First-principles data

[PBEsol on HSE06 bands + spin-orbit coupling] SrAlSiH (P3m1, no. 156), -2.25% biaxial strain in the (0001) plane (remark: doubtful): electron mobility μ⊥ (perpendicular to the strained plane, T = 300 K) = 38.54 cm²/(V s)
[PBEsol on HSE06 bands + spin-orbit coupling] CuAu-ordered Ga0.5Al0.5N, -0.5% biaxial strain in the (001) plane: electron mobility μ⊥ (perpendicular to the strained plane, T = 300 K) = 906.3 cm²/(V s), directionally averaged hole mobility at 300 K = 68.34 cm²/(V s), average μh in the strain plane at 300 K = 73.26 cm²/(V s), 300 K hole mobility in the direction normal to the strained plane = 58.51 cm²/(V s) [observed: Ga0.5Al0.5N (alloy, P63mc): electron mobility = 74 cm²/(V s) (film, 4.4e+18 carriers per cm³, n-type, Si-In co-doped); Ga0.5Al0.5N (alloy, wurtzite, P63mc): hole mobility = 2.7 cm²/(V s) (film, 2.2e+17 carriers per cm³, p-type, Mg-doped, on AlN/sapphire template)]
[PBEsol on HSE06 bands + spin-orbit coupling] TiSi3C4 (P-4m2, no. 115), -2% biaxial strain in the (001) plane (remark: doubtful): electron mobility μ⊥ (perpendicular to the strained plane, T = 300 K) = 68.27 cm²/(V s)